Calculated properties

Q: What does r2SCAN on HSE06 geometries give for a Zn–H defect pair (Zn_Al–H_i) in wurtzite aluminium nitride (charge -1, spin 1/2, about Cs symmetry, nucleus: N with 3 Al at 1.84 to 1.88 Å, 1 Zn at 2.04 Å and 1 H at 2.07 Å, 2.07 Å from the atom with the most spin, mean of 2 alike) (remark: this charge is never the stable one; the sign means little, as η is near 1)?
A: The e²Qq/h (¹⁴N) is 0.46 MHz.

Task: estimate the r2SCAN on HSE06 geometries result for a Mn–vacancy defect pair (Mn_Ga–V_Ga) in hexagonal gallium(III) nitride (charge -2, spin 3/2, about Cs symmetry, nucleus: N with 1 Mn at 1.72 Å and 2 Ga at 1.94 Å, 1.72 Å from the atom with the most spin) (remark: may be spin-contaminated).
Answer: e²Qq/h (¹⁴N) -0.79 MHz and net unpaired spin inside the atomic Voronoi polyhedron -0.216 electrons